Calculated properties

Calculations on Pd2CuSn (space group I4/mmm) with DFT-PBEsol yield a mean density of states in a window of roughly ±0.2 eV centred on EF of 0.417 states/eV per atom, an average Fermi velocity of 7.148 10⁵ m/s, a GH of 45.58 GPa, a polycrystalline Young's modulus (Hill) of 125.4 GPa, an elastic modulus C11 of 207.9 GPa and an elastic modulus C12 of 135.5 GPa.